Calculated properties

- InGaZnO4 (amorphous, quench rate = 3 K/ps), Zn atom (neighbours O at 1.85, 1.94, 2.06 and 2.08 Å; nearest metal In at 2.98 Å), defect-free, melt-quenched sample 7: LAK ΔSCF on r2SCAN geometries (remark: not checked against measurements; a learned potential made the glass) core-level Zn 2p binding-energy shift (relative to its element's mean in the defect-free film) 0.32 eV
- In-Ga-Zn oxide (amorphous, 1:1:4 metal atomic ratio), metal atom (of those within 4 Å) whose 1s level changes most at interstitial H (charge +1): LAK ΔSCF on r2SCAN geometries (remark: not checked against measurements; a learned potential made the glass; without the cell's charged background, about 0.2 eV higher per unit of positive charge; some sites include a lasting rearrangement of the glass) core-level Zn 2p binding-energy shift (relative to its element's mean in the defect-free film, mean over 8 sites where that is Zn) 0.09 eV, core-level Zn 2p binding-energy shift (relative to its element's mean in the defect-free film, lowest of 8 sites where that is Zn) -0.57 eV, core-level Zn 2p binding-energy shift (relative to its element's mean in the defect-free film, highest of 8 sites where that is Zn) 0.83 eV